DFT results

Zn<sub>3</sub>Nb<sub>4</sub>Ti<sub>2</sub>C<sub>3</sub> (space group C2/c, no. 15) by r2SCAN meta-GGA => average volume per atom 14.2 Å^3/atom
LiNa<sub>2</sub>Sb (space group P6<sub>3</sub>/mmc, no. 194) by r²SCAN+rVV10 => average volume per atom 25.4 Å^3/atom
La5Sb3 (space group P63/mcm) by r²SCAN+rVV10 => average volume per atom 32.7 Å^3/atom
ReNa<sub>2</sub>K<sub>3</sub>O<sub>6</sub> (space group C2/m, no. 12) by r2SCAN meta-GGA => average volume per atom 14.3 Å^3/atom